First-principles data

With rev-vdW-DF2, we obtain for the monoclinic PdPb2Cl6(001) surface (space group P21/c) (12.1 Å film) a CBM depth below vacuum of 4.89 eV. Calculations on trigonal Nb2Ta6Ti (space group P-3m1) with optB88-vdW yield a density of states N(E) averaged over approximately EF ± 0.2 eV of 1.413 states/eV per atom. Calculations on substitutional Cr on the Zn site in hexagonal zinc telluride (space group P6422) (1 in 12) with LDA yield a total spin moment ms of the cell of 4 μB and a largest single-site spin moment (m_max) of 4.139 μB. With HSE06+BSE, we obtain for trigonal AlWO4 (space group P-3m1) a binding energy Eb of the lowest-energy direct exciton of 0.913 eV, a photon energy of the first optically allowed exciton resonance of 3.628 eV and a n(589 nm) with excitonic effects of 2.106. With r2SCAN+D3(BJ), we obtain for the tetragonal GaRh2CaSi(100) surface (space group I4mm) (6.2 Å film) a density of states N(E) averaged over approximately EF ± 0.2 eV of 0.648 states/eV per atom. Calculations on the monoclinic NiRb4O4(010) surface (space group C2/m) (6.3 Å film) with r2SCAN yield an average nearest-neighbor distance of 2.136 angstrom, a film thickness measured between the outermost atomic centers of 5.610 angstrom and a separation of the closest pair of atoms of 1.772 angstrom. Calculations on monoclinic PtCo3W2Ti2Si8 (space group C2/m) with PBEsol (remark: doubtful: the cell and its end members may not have kept one structure) yield an energy relative to the composition-weighted average of TiWPt2Si4 and TiWCo2Si4 in their P2/m forms of 7.565 meV atom⁻¹. Calculations on the hexagonal Mn2Nb(10-10) surface (space group P63/mmc) (12.4 Å film) with HSE06 yield a work function Φ of 4.19 eV. Calculations on a (110) film of zirconium oxide (about 7 Å thick, with Se for the outermost O) with HSE06 yield an ionisation energy of 4.85 eV. Calculations on rock-salt magnesium monoxide with LAK yield a median optical transition energy of 12.81 eV. With PBEsol, we obtain for substitutional Cd on the Ga site in hexagonal Ga2RuHf6 (space group P-62m) (1 in 6) a density of states N(E) averaged over approximately EF ± 0.4 eV of 0.999 states/eV per atom. With vdW-DF-cx, we obtain for Ir substituting for Pt in 1T-PtSe2 (space group P-3m1) (1 in 18) (remark: doubtful: it includes the strain energy of another functional's geometry) a substitution energy of -0.18 eV. With MACE-MPA-0 (machine-learned potential), we obtain for rhombohedral LaBaTe2 (space group R-3m) a C44 of 37.91 GPa, a Poisson's ratio (Hill) of 0.270, a vL (polycrystal) of 3.541 km s⁻¹, a transverse wave speed cT in a polycrystalline solid of 1.989 km s⁻¹ and a Debye temperature from elastic constants of 195.8 K. With EAM (force field), we obtain for MgPt8 (space group I4/mmm) a Voigt–Reuss–Hill shear modulus of 53.50 GPa, a Young's modulus E in the Hill approximation of 149.4 GPa, a C11 of 308.9 GPa, a C12 of 183.9 GPa, a C13 of 218.6 GPa and a C33 of 306.2 GPa. With HSE06, we obtain for tetragonal NbTiSi2As2 (space group P4mm) a density of states N(E) averaged over approximately EF ± 0.4 eV of 0.239 states/eV per atom. With r2SCAN, we obtain for Zr substituting for Ti (3-fold site) in Ti8SiC3 (space group R-3m) (1 in 16) a unit-cell edge length a of 6.205 angstrom, a cell length c of 16.22 angstrom, an avg. dopant–NN distance (3 neighbors) of 2.314 angstrom and a ΔV/V (per-atom volumes) of 1.413 %. Calculations on a neutral Ir monovacancy in hexagonal Ir3Ti2Zr3 (space group P63/mcm) (32-atom cell) with PBEsol yield a density of states N(E) averaged over approximately EF ± 0.4 eV of 1.046 states/eV per atom. With PET-MAD-S 1.6 (machine-learned potential), we obtain for tetragonal YSrSb (space group I4/mmm) a formation energy from the elements of -1.03 eV atom⁻¹. With r2SCAN, we obtain for the hexagonal GaMg2(0001) surface (space group P63/mmc) (21.6 Å film) an average nearest-neighbor distance of 2.908 angstrom, a film thickness measured between the outermost atomic centers of 18.82 angstrom and a separation of the closest pair of atoms of 2.891 angstrom. Calculations on a neutral Au-on-Y antisite in Y2Pt3AuAl4 (space group P-4m2) (30-atom cell) with r2SCAN+rVV10 yield a density of states N(E) averaged over approximately EF ± 0.4 eV of 0.494 states/eV per atom. With PBEsol, we obtain for substitutional Ti on the Nb site in cubic Ni2Nb (space group Fd-3m) (1 in 8) a unit-cell edge length a of 6.692 angstrom, an avg. dopant–NN distance (16 neighbors) of 2.795 angstrom and a ΔV/V (per-atom volumes) of -0.426 %. With LDA, we obtain for substitutional Hg on the In site in hexagonal InCu3 (space group P63/mmc) (1 in 6) a density of states N(E) averaged over approximately EF ± 0.4 eV of 0.322 states/eV per atom. Calculations on the (010) surface of FeIr5 (space group Cm) (6.8 Å film) with HSE06 yield a density of states N(E) averaged over approximately EF ± 0.2 eV of 0.582 states/eV per atom, a spin polarisation in the vicinity of the Fermi level of -13.28 % and a largest single-site spin moment (m_max) of 3.664 μB. With PBEsol, we obtain for the orthorhombic Al3As2Sb(100) surface (space group Pmn21) (12.4 Å film) an ionisation energy of 5.19 eV.